| crystal | symmetry | case | method | remark | magnetic moment [μB/atom] |
|---|---|---|---|---|---|
| intermetallic Co2PtNi2Al5 | - | thin (101)-oriented layer, ≈8-Å-thick layer with the outermost Al substituted by Fe, indices in the ordered crystal's lattice basis | GGA-PBEsol | - | 0.4 |
| intermetallic Co2Al5 (11-20) | R-3m, rhombohedral | 6.9 Å thick film | r²SCAN | - | 0.4 |
| MnCo4 | I4/m | (100) surface, 8.2 Å film | GGA-PBEsol | - | 1.8 |
| Ba2Fe2OSe2F2 (1 0 0) | I4/mmm, tetragonal | 4.1 Å thick film | HSE | - | 0.9 |
| intermetallic Ru2CoNi2Al3 (11-20) | R3m, rhombohedral | 6.1 Å thick film | r²SCAN+rVV10 | - | 0.4 |
| Fe4Al3 | I4/mmm | - | OFR2 | - | 1.2 |
| intermetallic VWRu (1 0 0) | P4/nmm, tetragonal | 4.5 Å thick film | GGA-PBEsol | - | 0.1 |
| intermetallic Mn4RhCo3 (1 0 0) | I4/mmm, tetragonal | 4.0 Å thick film | GGA-PBEsol | - | 1.9 |
| intermetallic Co4Ni (0 0 1) | Immm, orthorhombic | 18.3 Å thick film | r²SCAN | - | 1.6 |
| intermetallic Co2Pt4CuAl (0 1 0) | Cm, monoclinic | 5.4 Å thick film | GGA-PBEsol | - | 0.5 |
| LaCrAs2 (lanthanum chromium arsenide) | - | thin (11-20)-oriented layer, ≈8-Å-thick layer with the outermost La substituted by Y, indices in the ordered crystal's lattice basis | r²SCAN | - | 1.0 |
| Ti2Cu3Si (titanium copper silicide) | P6_3/mmc, hexagonal | (10-10) slab, 8.4 Å thick film | HSE | - | 0.5 |
| intermetallic Ir2Pt | - | thin (010)-oriented layer, ~12 Å thick, outermost Ir replaced by Co | HSE | - | 0.7 |
| CaCo2P2 (calcium cobalt phosphide) | I4/mmm, tetragonal | (1 0 0) slab, 5.7 Å thick film | GGA-PBEsol | - | 0.0 |
| intermetallic MgEr2 | I4/mmm, tetragonal | - | r²SCAN | - | 2.3 |
| CrMn2Si (chromium manganese silicide) | Fm-3m, cubic | (1 1 0) slab, 3.9 Å thick film | r²SCAN | doubtful | 0.7 |